Computed values

crystal  system  method  remark  breaking Ni-O bond distance at the TS [Å]  magnitude of the TS imaginary frequency with the slab atoms held fixed [1/cm]  net Bader charge of the adsorbate at the transition state [e]  zero-point energy contribution to the forward activation barrier [eV]
the reaction Ni(CH3N(CH3)CH2C(CH3)O)(dmap)* → Ni(dmap)* + CH3N(CH3)CH2C(CH3)O* on Ni-terminated δ-Ni2Si(100) (axes b < a < c)  dmap: 1-dimethylamino-2-propoxide  rev-vdW-DF2  the surface itself rearranges; the barrier may be too low, as DFT didn't follow the whole path; the barrier may be far too high, as the path may not begin at the reactant's lowest pose  2.79  64  -0.77  -0.05